DFT results

* magnesium zinc telluride (Mg₃ZnTe₄) (P-43m, cubic), +1.5% biaxial strain in the (111) plane: GGA-PBEsol energy relative to the unstrained cell 3.018 meV/atom, mean in-plane stress, positive in tension 1.000 GPa
* CaCdAl8O14 (C2), +1.5% uniaxial strain along [010]: GGA-PBEsol (remark: without LO-TO splitting) highest zone-center phonon 895 cm-1
* CaBi2SnO6 (R3), +0.5% uniaxial strain along [11-20]: r²SCAN calculated smallest direct gap 3.606 eV
* tungsten titanium nitride (WTi₅N₃) (P3m1, trigonal): r²SCAN formation energy -1.17 eV/atom
* LaGe2TaO8 (I-4): PET-MAD-S 1.6 (machine-learned potential) volume 11.3 Å³/atom
* Ir₃Ga₂Al intermetallic (P4/mmm, tetragonal), +1.5% biaxial strain in the (001) plane: LDA (remark: doubtful: the average over energy may be far from the value at the Fermi level itself, and can even change the other way) density of states within about 0.2 eV of the Fermi level 0.474 states/eV per atom
* NbRuGe (P-6m2): r²SCAN lowest optical phonon at the zone centre (negative if imaginary) 118.0 cm⁻¹
* AgZn₂AlSO₃ (Cm, monoclinic): LDA electron effective mass 0.20 m_e
* scheelite lanthanum niobate: r²SCAN lowest optical phonon at the zone centre (negative if imaginary) 87.69 cm⁻¹, mean electronic relative permittivity 4.328, long-wavelength refractive index (mean over directions) 2.080, birefringence (extraordinary less ordinary index) -0.049 [expt.: LaNbO4 (C2/c): refractive index = 2.105 (at 589 nm, middle principal value)]
* Cu₂GaBTe₄ (I-4, tetragonal): GGA-PBEsol elastic constant C33 95.06 GPa, elastic constant C44 43.38 GPa, highest zone-centre vibration of the computed cell 491.2 cm⁻¹, Poisson's ratio (Hill average) 0.285, longitudinal speed of sound in a polycrystal 4.204 km/s, transverse speed of sound in a polycrystal 2.306 km/s
* SrIrGa₃ intermetallic (I4mm, tetragonal): r²SCAN resistivity from phonons at 300 K (in the basal plane) 22.45 μΩ cm, resistivity from phonons at 300 K (along c) 37.47 μΩ cm, electron-phonon coupling constant λ 0.637, electrons' mean free path at 300 K 5.554 nm
* Cd3HgSTe3 (P3m1): SOGGA11 elastic constant C13 18.29 GPa, elastic constant C33 48.35 GPa, elastic constant C44 10.95 GPa, Poisson's ratio (Hill average) 0.316, longitudinal speed of sound in a polycrystal 2.890 km/s, transverse speed of sound in a polycrystal 1.500 km/s
* SnGe₃Se₂STe (Pm, monoclinic): r2SCAN+rVV10 formation energy -0.21 eV/atom
* Mn₂GeS₄ (I-42m, tetragonal): r²SCAN (remark: doubtful: it relaxed to a cell whose proportions differ from the given one's by over 8%; without LO-TO splitting) highest zone-center phonon 381 cm-1
* Co2NiAl (P4/mmm): MACE-MPA-0 (machine-learned potential) volume 11.3 Å³/atom
* BaMgAsCl (P4/nmm): vdW-DF-cx calculated smallest direct gap 1.642 eV
* InGa4Sb5 (I-4m2): GGA-PBEsol formation energy -0.10 eV/atom
* VWAuPt intermetallic (Pmmm, orthorhombic): PBEsol+DMFT largest lasting moment of a d shell in the paramagnet 0.321 μB, largest instantaneous moment of a d shell 1.882 μB, mass enhancement of the quasiparticles 1.161
* francium silver chloride (Fr₂Ag₃Cl₅) (C2/m, monoclinic): r2SCAN+SOC (remark: doubtful: it includes the strain energy of another functional's geometry) formation energy -1.26 eV/atom
* scandium indium nitride (ScIn₂N₃) (P-3m1, trigonal), -0.5% biaxial strain in the (0001) plane: r²SCAN lowest optical phonon at the zone centre (negative if imaginary) 110.9 cm⁻¹, mean lattice thermal conductivity at 300 K 13.06 W/(m K), lattice thermal conductivity across the c axis at 300 K 13.69 W/(m K), lattice thermal conductivity along the c axis at 300 K 11.80 W/(m K), mean lattice thermal conductivity at 300 K with a single isotope of each element 13.07 W/(m K)
* Sn2Zn2SSe3 (R3m): HISS+SOC electron effective mass 0.74 m_e
* cesium rubidium bromide (CsRbBr₄) (C2/m, monoclinic): Hartree-Fock (remark: doubtful: it includes the strain energy of another functional's geometry) energy of mixing from CsBr2 and RbBr2 in the C2/m structure 1.536 meV/atom
* Cs₂SeF₂Cl₄ (I4/mmm, tetragonal), +0.75% uniaxial strain along [110]: r²SCAN mean transverse strain -0.191 %
* Rb2PdBr4 (I4/mmm): SCAN calculated smallest direct gap 1.716 eV